First-principles data

## Rb₂TeI₆ (Fm3̄m)
r2SCAN+rVV10 results
G-modulus: 7.0 GPa
Young's modulus (Y): 18.2 GPa
ν: 0.29
crystal density: 4.54 g/cm3
bulk modulus under hydrostatic loading: 14.7 GPa
universal anisotropy index A^U: 0.62